Calculated properties

compound & symmetry & functional & incompressibility [GPa] \\
\hline
Y$_2$N & #166 & r2SCAN+rVV10 & 82 \\
La2Ni4AuSi3 & P-4m2 & r²SCAN & 129 \\
Sc$_3$MgHf$_2$ & #123 & r²SCAN & 64 \\
Na$_3$CaMg$_3$AlF$_{14}$ & #166 & r²SCAN & 78 \\
PdPtCu$_6$ & #123 & r²SCAN & 179 \\
SrYAuSi$_3$ & #69 & r²SCAN & 87 \\
MgRuGe & #129 & r²SCAN & 105 \\
Y2MnCu3Ga4 & P-4m2 & r²SCAN & 98 \\
Hf4ZrC5 & I4/m & r²SCAN & 243 \\
MnPt2Zn & I4/mmm & r²SCAN & 187 \\
K$_2$CuNbSe$_4$ & #70 & r2SCAN+rVV10 & 23 \\
La$_4$Sn$_2$Sb & #122 & r²SCAN & 51 \\
BaW$_2$O$_6$ & #12 & r2SCAN+U & 91 \\
VCrMnSi & #216 & r²SCAN & 215 \\
Y$_4$MgAg$_3$ & #47 & r²SCAN & 63 \\
Bi$_2$GeO$_5$ & #15 & r²SCAN & 51 \\
NbPt$_6$Zn & #123 & r²SCAN & 250 \\
MgPd$_5$ & #65 & r²SCAN & 157 \\
Ba$_2$Rh$_3$PdSn$_4$ & #115 & r²SCAN & 87 \\
tetragonal Rh$_2$MnSb & - & r²SCAN & 183 \\
MgCu4 & I4/m & r²SCAN & 119 \\
Ag$_5$Au$_4$Ge & #123 & r²SCAN & 116 \\
VIrGe & #216 & r²SCAN & 205 \\
ZrNb5C6 & C2/m & r²SCAN & 298 \\